First-principles data

HSE run on ordered Ca2AsCl0.5I0.5 (space group R-3m, No. 166) finished: volume per atom = 29.2 Å³/atom